DFT results

Crystal; Symmetry; Method; G [GPa]; Modulus of elasticity [GPa]; measured
KYCd2Te4; P-3m1, #164; r2SCAN+rVV10; 14; 36; -
TiB12; Fm-3m, #225; r²SCAN; 193; 453; -
CaSc3O5; Cmcm, #63; r²SCAN; 90; 228; -
ZnCoO2; Pmc21; r2SCAN+U; 38.2; 106; -
MgOs2O6; P42/mnm, #136; r²SCAN; 92; 241; -
CaRu2O6; P-31m, #162; r²SCAN; 49; 129; -
YCu6Si2; P4/mmm; r²SCAN; 61; 160; -
Zn12GaAl3Sb8Te10; P1, #1; r²SCAN; 25; 64; -
Ti4AlSiN2; Pmma, #51; r²SCAN; 128; 310; -
HfTaNb2C3N; P4/mmm; r²SCAN; 202; 493; -
In4Sb3As; P-43m, #215; r2SCAN+rVV10; 23; 60; -
Ta2PtC; P63/mmc, #194; r²SCAN; 80; 218; -
BaLaGa3O7; Cmm2; r²SCAN; 45; 117; -
Bi12PtIr15Sb5S15; R3; r2SCAN+rVV10; 84; 210; -
Ti3Ge; I-4, #82; r²SCAN; 64; 165; -
LiPtSe; F-43m, #216; r2SCAN+rVV10; 12; 35; -
CuSeS; P213, #198; r²SCAN; 32; 85; -
ZnHfN2; P3m1, #156; r²SCAN; 93; 243; -
SrZnSb2; Pnma, #62; r2SCAN+rVV10; 24; 60; -
ZrNb7; P4/mmm; r²SCAN; 12; 34; -
Mg2RhIrIn2; P42/nnm, #134; LDA; 57; 147; -
LiCd3; Pm-3m, #221; r²SCAN; 14; 38; -
beta-NiAl; -; r²SCAN; 84; 218; shear modulus 71.5 GPa (B2, 298 K), Young's modulus 184 GPa (293 K)
CoHf2NbS6; R-3, #148; r²SCAN; 46; 112; -
Al3SiP2ON7; Pm; r²SCAN; 95; 247; -
Ni3Ga2SbO8; R-3m, #166; r²SCAN; 72; 191; -
Cs4AgPO4; P21/c; r²SCAN; 9; 24; -
CdHf3N4; Pm-3m; r²SCAN; 152; 379; -
Ti2ReC3; P63/mmc; r²SCAN; 194; 480; -
MgBe4Se4S; R3m, #160; r2SCAN+rVV10; 41; 104; -
Zr3NiRuRhIn3; P-6; r²SCAN; 42; 114; -
CsIn2SbAs; Pmmn; PBEsol; 10; 25; -